Calculated properties

- Al2SiO5 in non-crystalline form, one Kr atom, at one cell's bottleneck, in a ring of 4 Al, 2 Si and 6 O atoms, centred 1.37 Å from the nearest atom of the undisturbed glass, closest contact Kr to Al 2.60 Å, at the transition state: r²SCAN+rVV10 (remark: a learned potential made the glass; bonds of the glass change) ω_harm of the guest (highest mode, fixed host) 220 cm-1, harmonic vibrational frequency of the guest's 2nd highest mode with the glass atoms frozen 160 cm-1
- Si52N56H16 model of Si-rich a-SiN:H with 13% hydrogen content, one H2 molecule, most favorable site in one cell, center to nearest glass atom 2.24 Å before insertion, shortest contact after insertion 2.16 Å for H–H, no thermal motion: r²SCAN+rVV10 (remark: the glass is a bond-switching model) ω_harm of the guest (highest mode, fixed host) 4310 cm-1, harmonic vibrational frequency of the guest's 2nd highest mode with the glass atoms frozen 400 cm-1, harmonic vibrational frequency of the guest's 3rd highest mode with the glass atoms frozen 260 cm-1, 4th highest guest harmonic frequency in the frozen-host approximation 240 cm-1, 5th highest guest harmonic frequency in the frozen-host approximation 210 cm-1
- Ta3N5 in non-crystalline form, one triplet O2 molecule, most stable site in a single supercell, center 2.54 Å from the nearest unperturbed host atom, shortest guest–host distance d(O–Ta) = 2.36 Å, static: r²SCAN+rVV10 (remark: a learned potential made the glass; bonds of the glass change; the search can miss sites where the gas takes an electron or reacts; for the intact gas, which may also react with the glass; the gas is partly an ion, which semilocal DFT favours; some of the gas's spin passes to the glass) ω_harm of the guest (highest mode, fixed host) 1350 cm-1, harmonic vibrational frequency of the guest's 2nd highest mode with the glass atoms frozen 340 cm-1, harmonic vibrational frequency of the guest's 3rd highest mode with the glass atoms frozen 240 cm-1, 4th highest guest harmonic frequency in the frozen-host approximation 220 cm-1, 5th highest guest harmonic frequency in the frozen-host approximation 190 cm-1, 6th highest guest harmonic frequency in the frozen-host approximation 130 cm-1
- amorphous HfAl2O5, one N2 molecule, at one cell's lowest site, centred 0.98 Å from the nearest atom of the undisturbed glass, closest contact N to Hf 2.36 Å, at rest: r²SCAN+rVV10 (remark: a learned potential made the glass; bonds of the glass change; for the intact gas, which may also react with the glass) ω_harm of the guest (highest mode, fixed host) 2470 cm-1, harmonic vibrational frequency of the guest's 2nd highest mode with the glass atoms frozen 360 cm-1, harmonic vibrational frequency of the guest's 3rd highest mode with the glass atoms frozen 310 cm-1, 4th highest guest harmonic frequency in the frozen-host approximation 240 cm-1, 5th highest guest harmonic frequency in the frozen-host approximation 210 cm-1, 6th highest guest harmonic frequency in the frozen-host approximation 160 cm-1
- Na2Si2O5 in non-crystalline form, one N2 molecule, at the transition state in the bottleneck of one simulation cell, centered 0.74 Å from the nearest atom of the unperturbed glass, shortest contact N···Na 2.34 Å: r²SCAN+rVV10 (remark: a learned potential made the glass; bonds of the glass change; what the saddle joins is unconfirmed; the barrier is only a lower bound for its path; one of the path's saddles is unconfirmed, so the barrier may be too low; a lower path may be missing) ω_harm of the guest (highest mode, fixed host) 2460 cm-1, harmonic vibrational frequency of the guest's 2nd highest mode with the glass atoms frozen 260 cm-1, harmonic vibrational frequency of the guest's 3rd highest mode with the glass atoms frozen 230 cm-1, 4th highest guest harmonic frequency in the frozen-host approximation 210 cm-1, 5th highest guest harmonic frequency in the frozen-host approximation 170 cm-1
- amorphous As2Se3, one He atom, at one cell's bottleneck, centred 2.15 Å from the nearest atom of the undisturbed glass, closest contact He to Se 2.62 Å, at the transition state: r²SCAN+rVV10 (remark: a learned potential made the glass; the top is approximate, as no saddle converged) ω_harm of the guest (highest mode, fixed host) 430 cm-1, harmonic vibrational frequency of the guest's 2nd highest mode with the glass atoms frozen 270 cm-1
- GeSe2 in non-crystalline form, one CO2 molecule, most stable site in a single supercell, center 3.15 Å from the nearest unperturbed host atom, shortest guest–host distance d(C–Se) = 3.34 Å, static: r²SCAN+rVV10 (remark: a learned potential made the glass) 7th highest guest harmonic frequency in the frozen-host approximation 60 cm-1, 8th highest guest harmonic frequency in the frozen-host approximation 60 cm-1
- amorphous In2O3, one He atom, at one cell's bottleneck, in a ring of 5 In and 5 O atoms, centred 1.41 Å from the nearest atom of the undisturbed glass, closest contact He to O 2.04 Å, at the transition state: r²SCAN+rVV10 (remark: a learned potential made the glass; bonds of the glass change) ω_harm of the guest (highest mode, fixed host) 690 cm-1, harmonic vibrational frequency of the guest's 2nd highest mode with the glass atoms frozen 390 cm-1
- a-Si:H with C_H = 10 at.% (simulation cell: H12Si108), one Kr atom, most stable site in a single supercell, center 2.16 Å from the nearest unperturbed host atom, shortest guest–host distance d(Kr–H) = 2.54 Å, static: r²SCAN+rVV10 (remark: a learned potential made the glass) ω_harm of the guest (highest mode, fixed host) 120 cm-1, harmonic vibrational frequency of the guest's 2nd highest mode with the glass atoms frozen 70 cm-1, harmonic vibrational frequency of the guest's 3rd highest mode with the glass atoms frozen 60 cm-1
- HfO2 in non-crystalline form, one triplet O2 molecule, most favorable site in one cell, center to nearest glass atom 2.2 Å before insertion, shortest contact after insertion 2.45 Å for O–O, no thermal motion: r²SCAN+rVV10 (remark: a learned potential made the glass; the search can miss sites where the gas takes an electron or reacts) ω_harm of the guest (highest mode, fixed host) 1520 cm-1, harmonic vibrational frequency of the guest's 2nd highest mode with the glass atoms frozen 290 cm-1, harmonic vibrational frequency of the guest's 3rd highest mode with the glass atoms frozen 250 cm-1, 4th highest guest harmonic frequency in the frozen-host approximation 200 cm-1, 5th highest guest harmonic frequency in the frozen-host approximation 180 cm-1, 6th highest guest harmonic frequency in the frozen-host approximation 150 cm-1
- SiO2 in non-crystalline form, one NH3 molecule, at one cell's bottleneck, in a ring of 11 Si and 11 O atoms, centred 2.2 Å from the nearest atom of the undisturbed glass, closest contact H to O 2.10 Å, at the transition state: r²SCAN+rVV10 (remark: a learned potential made the glass; a lower path may be missing) 7th highest guest harmonic frequency in the frozen-host approximation 460 cm-1, 8th highest guest harmonic frequency in the frozen-host approximation 330 cm-1, 9th highest guest harmonic frequency in the frozen-host approximation 280 cm-1, 10th highest guest harmonic frequency in the frozen-host approximation 240 cm-1, 11th highest guest harmonic frequency in the frozen-host approximation 170 cm-1
- Ta2O5 in non-crystalline form, one Ne atom, at one cell's bottleneck, in a ring of 5 Ta and 5 O atoms, centred 1.72 Å from the nearest atom of the undisturbed glass, closest contact Ne to O 2.23 Å, at the transition state: r²SCAN+rVV10 (remark: a learned potential made the glass; the top is approximate, as no saddle converged) ω_harm of the guest (highest mode, fixed host) 380 cm-1, harmonic vibrational frequency of the guest's 2nd highest mode with the glass atoms frozen 230 cm-1
- GeS2 in non-crystalline form, one CO molecule, most stable site in a single supercell, center 2.98 Å from the nearest unperturbed host atom, shortest guest–host distance d(C–Ge) = 2.40 Å, static: r²SCAN+rVV10 (remark: a learned potential made the glass) ω_harm of the guest (highest mode, fixed host) 2120 cm-1, harmonic vibrational frequency of the guest's 2nd highest mode with the glass atoms frozen 290 cm-1, harmonic vibrational frequency of the guest's 3rd highest mode with the glass atoms frozen 230 cm-1, 4th highest guest harmonic frequency in the frozen-host approximation 120 cm-1, 5th highest guest harmonic frequency in the frozen-host approximation 90 cm-1, 6th highest guest harmonic frequency in the frozen-host approximation 80 cm-1